crystal	space group	theory	direction-averaged hole mass mh (harmonic mean) [m_e]
Mg₆Se₄TeS	Cm	vdW-DF2	0.577